Simulation summary

HSE06 on r²SCAN geometries gives a Zn atom (bonded to 5 O; 3.82 Å from the defect) at an O vacancy holding one H (charge +1; as H on metal; the missing O was bonded to 2 In, 1 Ga and 1 Zn; nearest metals Ga at 1.7 Å, In at 2.4 Å, Zn at 2.6 Å, In at 2.8 Å and Zn at 3.2 Å) in amorphous InGaZnO4 (remark: such values missed their lab check; a learned potential made the glass) a quadrupole coupling C_Q of ⁶⁷Zn of 41.3 MHz. r2SCAN predicts that a Zn atom (bonded to 5 O; 3.20 Å from the defect) at interstitial H (charge -1; as H on metal; nearest metals Zn at 1.7 Å, Zn at 1.7 Å, In at 2.5 Å, Ga at 3.0 Å and Zn at 3.2 Å) in a-InGaZnO (In:Ga:Zn = 2:1:1) (remark: such values missed their lab check; a learned potential made the glass; usually not the lowest form at this charge) has a quadrupole coupling C_Q of ⁶⁷Zn of -23.5 MHz and a field-gradient asymmetry η of 0.36. HSE06 on r²SCAN geometries predicts that a Zn atom (bonded to 5 O; 2.86 Å from the defect) at an O vacancy holding two H (charge 0; as two H on metals; the missing O was bonded to 2 In and 2 Zn; nearest metals Zn at 1.8 Å, In at 2.2 Å, In at 2.4 Å, Zn at 3.0 Å and Ga at 3.4 Å) in a-InGaZnO (In:Ga:Zn = 1:1:2) (remark: such values missed their lab check; a learned potential made the glass) has a quadrupole coupling C_Q of ⁶⁷Zn of 19.8 MHz. r2SCAN predicts that a Zn atom (neighbours O at 1.96, 2.00 and 2.12 Å; H at 1.57 Å; nearest metal Zn at 2.73 Å; 1.57 Å from the defect) at an O vacancy holding two H (charge 0; as two H on metals; the missing O was bonded to 1 Ga and 3 Zn; nearest metals Zn at 2.0 Å, Zn at 2.1 Å, Ga at 2.6 Å, Zn at 2.8 Å and Zn at 3.3 Å) in a-InGaZnO (In:Ga:Zn = 1:3:6) (remark: such values missed their lab check; a learned potential made the glass) has a quadrupole coupling C_Q of ⁶⁷Zn of -31.7 MHz and a field-gradient asymmetry η of 0.62. r2SCAN gives a Zn atom (bonded to 4 O at 1.89 to 2.05 Å) in amorphous In-Zn mixed oxide with a molar In-to-Zn ratio of 1:3 (defect-free, melt-quenched sample 4) (remark: such values missed their lab check; a learned potential made the glass) a quadrupole coupling C_Q of ⁶⁷Zn of 23.7 MHz and a field-gradient asymmetry η of 0.31. LAK on r²SCAN geometries predicts that a Zn atom (bonded to 4 O; 2.42 Å from the defect) at interstitial H (charge -1; as H on metal; nearest metals Zn at 1.6 Å, Zn at 1.9 Å, Zn at 2.4 Å, Zn at 2.4 Å and Zn at 2.9 Å) in amorphous In-Zn mixed oxide with a molar In-to-Zn ratio of 1:5 (remark: such values missed their lab check; a learned potential made the glass; usually not the lowest form at this charge) has a quadrupole coupling C_Q of ⁶⁷Zn of -16.6 MHz. HSE06 on r²SCAN geometries gives a Zn atom (bonded to 5 O; 3.42 Å from the defect) at an O vacancy holding one H (charge -1; as H on metal; the missing O was bonded to 2 In and 1 Ga; nearest metals In at 2.0 Å, In at 2.3 Å, Ga at 2.4 Å, Ga at 3.0 Å and Zn at 3.5 Å) in a-InGaZnO (In:Ga:Zn = 3:1:2) (remark: such values missed their lab check; a learned potential made the glass; metals trap two of the electrons, and in HSE06 such forms are almost never as stable as charge +1) a quadrupole coupling C_Q of ⁶⁷Zn of 28.5 MHz. HSE06 on r²SCAN geometries gives a Zn atom (bonded to 4 O; 3.94 Å from the defect) at interstitial H (charge -1; as a hydroxyl; nearest metals Zn at 2.6 Å, In at 2.6 Å, In at 2.7 Å, Ga at 3.0 Å and Ga at 3.1 Å) in amorphous In-Ga-Zn oxide (In:Ga:Zn = 1:3:2) (remark: such values missed their lab check; a learned potential made the glass; metals trap two of the electrons, and in HSE06 such forms are almost never as stable as charge +1) a quadrupole coupling C_Q of ⁶⁷Zn of 24.6 MHz.